| Compound | Space group | Case | Method | Remark | Result |
|---|---|---|---|---|---|
| (100)-oriented Ho2Pd2Pb surface | No. 127 | - | DFT-r2SCAN | - | surface formation energy 1.25 J/m2 |
| K2Mg3SiP4 | Ccce | no spin | DFT-HSE06 | - | formation energy -0.66 eV atom⁻¹ |
| YAsTe | Pnma | - | DFT-r2SCAN | - | formation energy -1.36 eV atom⁻¹ |
| Mn3Zn5 | No. 65 | - | DFT-r2SCAN | the magnetic order is undecided | net magnetization 0.46 μB/atom |